First-principles data

reaction Si3H8* → SiH3SiH2* + SiH3* on Ru/Si-terminated CsCl-type RuSi(110) precovered with 3.1 PF3 per nm², 0.97 nm² cell by rev-vdW-DF2 (remark: this method missed its lab check on clean surfaces' barriers; the saddle has no imaginary mode on a rigid slab; the barrier may be too low, as DFT didn't follow the whole path) -> ETS − E(gas-phase reactant) -1.24 eV, TS energy shift, covered minus clean surface, gas-referenced 1.45 eV
the reaction CH3C(CH)OH* → CH3C(CH)O* + H* on Ir(100) by optB88-vdW//rev-vdW-DF2 (remark: not checked against measurements) -> reaction energy with each species adsorbed separately -0.67 eV
Al substituting for Si at the (103)[010] symmetric tilt grain boundary in C11b WSi2, one solute atom per 1.00 nm² by r²SCAN (remark: not checked against measurements) -> free-surface segregation energy ΔE_seg^FS in WSi2, relative to the solute on a substitutional bulk site, for the most stable site on either fracture surface (negative = segregation favored) 0.10 eV
In-Ga-Zn oxide (amorphous, 3:1:2 metal atomic ratio), H atom (of a hydroxyl; nearest O at 0.973 and 1.85 Å; its O has Ga at 1.89 Å (which has 5 O), In at 2.27 Å (5 O)) at interstitial H (charge -1; as a hydroxyl; nearest metals Ga at 2.4 Å, Ga at 2.5 Å, In at 2.6 Å, In at 2.7 Å and Zn at 3.2 Å) by HSE06 on r2SCAN geometries (remark: such values missed their lab check, which had only other elements; a learned potential made the glass; it may ionize in a larger cell; metals trap two of the electrons, and in HSE06 such forms are almost never as stable as charge +1) -> quadrupolar coupling C_Q(²H) 0.262 MHz, EFG tensor asymmetry 0.09
Si(110), with one H on each top Si atom, etch step (*Si)(*SiH)2Si• + FNO(g) → (*Si)(*SiH)2SiF + NO(g) (the dangling bond taking F from FNO), 1.25 nm² cell by r2SCAN+rVV10 (remark: other bonds change too) -> ΔE_ZPE, adsorbed reactant to TS -0.02 eV, zero-point vibrational energy (ZPVE) contribution to the transition state energy relative to isolated reactants 0.02 eV
NH-terminated TiN(111) with NH at every N site of the next layer, reaction N-H* + Zr(NMe2)4 → N-Zr(NMe2)3* + HNMe2 (first ligand exchange), 0.93 nm² cell by r2SCAN+rVV10 (remark: crowded by its periodic images) -> qB(reacting H, TS) 0.47 e, qB(reacting Zr, TS) 2.43 e
amorphous Ga-Zn oxide (Ga:Zn = 5:1), O atom (neighbours Ga at 1.83 Å (which has 4 O), Ga at 1.83 Å (4 O), Ga at 1.98 Å (5 O)), defect-free, quenched sample 7 by HSE06 ΔSCF on r2SCAN geometries (remark: not checked against measurements; a learned potential made the glass) -> O 1s core-level binding energy shift relative to the O average in the defect-free film 0.36 eV
alpha-Al2O3 (space group R-3c), La on Al's site next to Zn on Al's site, charge 0, spin 1/2, about C1 symmetry, nucleus: Al with 6 O at 1.80 to 1.98 Å, 1.97 Å from the atom with the most spin by r2SCAN on HSE06 geometries -> Voronoi spin population of the atom -0.007 electrons
SiH3CH3 adsorbed on Ni/Si-terminated NiSi(111) precovered with 6.9 Cl per nm², 1.16 nm² cell by r2SCAN+rVV10//rev-vdW-DF2 (remark: the same calculation in rev-vdW-DF2 missed its lab check on clean surfaces; it binds differently on the clean surface) -> ΔE_ads relative to the clean surface (positive = weaker adsorption) -0.08 eV
the reaction CH3OH* → CH3O* + H* on Mo(321) precovered with 2.7 CH2CHCH2 per nm², 1.11 nm² cell by harmonic transition-state theory on RPBE//rev-vdW-DF2 (remark: the layer rearranges into a higher form than its reference, and a lower one may exist) -> log10 of the site-normalized backward rate constant in s⁻¹ at unit coverages, 300 °C -1.0
4H-CSi, complex formed by an O interstitial defect and the C self-interstitial, net spin 1 μB at charge -1 and 0 μB at charge -2 by r²SCAN (remark: such values missed their lab check) -> emission linewidth at 0 K for hole capture by the -2 charge state 0.34 eV
amorphous Ga-Zn-O with Ga:Zn = 2:1, O atom (bonded to 3 Ga at 1.86 to 1.90 Å), defect-free, quenched sample 7 by LAK on r2SCAN geometries (remark: such values missed their lab check; a learned potential made the glass) -> nuclear quadrupole coupling constant C_Q of ¹⁷O 5.32 MHz
O vacancy near the SiO2/Si(001) interface (model 3), 0.4 Å into the amorphous SiO2 from interface 1 by r²SCAN (remark: one site in one model; shallow levels aren't counted) -> equilibrium charge state for any Fermi level position in the Si gap 0.00 e
gaseous SiMe(CF3), name: methyl(trifluoromethyl)silicon by binary-encounter-Bethe (BEB) theory on Hartree-Fock orbitals with an ωB97M-V threshold (remark: this method missed its lab check) -> maximum total ionisation cross section by electron impact 9.95 Å²
Ti(N(CH3)2)3Cp adsorbed on Si-terminated C54-TiSi2(111) precovered with 4.4 I per nm², 1.82 nm² cell by optB88-vdW//rev-vdW-DF2 (remark: the same calculation in rev-vdW-DF2 missed its lab check on clean surfaces) -> formation energy E_f with respect to Ti(N(CH3)2)3Cp(g) -0.81 eV
splitting of the Si–Si bond of the SiGe model cluster Si(OH)3-Si(SiH3)2GeH3 in water with HF2⁻ as the etching species, 3 further explicit waters, etchant at 1 mol/L, associative path by ωB97M-V/SMD//B3LYP-D4 (remark: this method missed its lab check) -> gas-phase electronic contribution to the activation free energy at 25 °C -112.6 kJ/mol, implicit solvation term in ΔG‡ (25 °C) 80.4 kJ/mol, zero-point energy contribution to the Gibbs free energy of activation at 25 °C 11.2 kJ/mol, thermal enthalpy term ΔH‡_therm of the Gibbs energy of activation at 25 °C -0.6 kJ/mol, entropic component of the activation free energy (−TΔS, 25 °C) 55.8 kJ/mol